First-principles data

1. Ge$_3$Sb$_4$ in P2$_1$/m: r2SCAN+rVV10 magnetization M 0.0 μB/atom
2. CdI2-type SiS2 in P-3m1: vdW-DF-cx magnetization M 0.0 μB/atom
3. Co$_3$Sn$_3$As$_4$ in Pbca: r2SCAN+rVV10 magnetization M 0.0 μB/atom
4. Al$_3$VO$_7$ in R3m: DFT-r2SCAN magnetization M 0.0 μB/atom